DFT results

Formula, Space group, Method, Remark, Result
LiH3S2, C2/m, r2SCAN+D3(BJ), doubtful, m_h* (harmonic average over directions) 1.314 m_e
Al2AsBi, C222, GGA-PBEsol, -, m_h* (harmonic average over directions) 0.105 m_e; G_Hill 30.00 GPa; VRH Young's modulus 76.28 GPa; isotropic Poisson ratio (VRH) 0.271; polycrystalline longitudinal sound velocity 4.286 km/s
AlIn₂AuO₆, P1̄, GGA-PBEsol, doubtful, m_h* (harmonic average over directions) 1.917 m_e
Ag₂InGaF₆, C2/m, r2SCAN+SOC, -, m_h* (harmonic average over directions) 1.197 m_e
SrAg₂S₂, I4/mmm, MS1, -, m_h* (harmonic average over directions) 0.636 m_e
In5GaP5As, P3m1, r²SCAN, -, m_h* (harmonic average over directions) 0.179 m_e
MgHgZnTe₃, Pmm2, GGA-PBEsol, -, m_h* (harmonic average over directions) 0.176 m_e; G_Hill 15.38 GPa; VRH Young's modulus 41.16 GPa; isotropic Poisson ratio (VRH) 0.338; polycrystalline longitudinal sound velocity 3.273 km/s
KTlIn₂Cl₄, P2/m, r²SCAN, doubtful, m_h* (harmonic average over directions) 0.420 m_e
Ca₂MoSeO₈, I4̄, GGA-PBEsol, doubtful, m_h* (harmonic average over directions) 3.543 m_e
Na2HgBr4, Cmmm, AM05, doubtful, m_h* (harmonic average over directions) 1.683 m_e
MgZnGeSe₄, I4̄, r²SCAN, -, m_h* (harmonic average over directions) 0.625 m_e
PbMgSSe, P4̄m2, GGA-PBEsol, -, m_h* (harmonic average over directions) 0.502 m_e